Simulation summary

## gamma-Nb4N3, ε_biax = +1% in the (100) plane
PET-OMat-S (machine-learned potential) results
volume: 12 Å³ per atom